Computed values

tetragonal HfZr4Zn (space group P4/mmm, No. 123) by r2SCAN meta-GGA => cell volume per atom 21.6 Å3/atom
Li2TlICl2 (space group I-42m) by HISS => cell volume per atom 26.9 Å3/atom